{"compound": "BaSi6ON8", "space_group": "Imm2", "method": "r2SCAN", "calculated lowest direct bandgap [eV]": 4.90}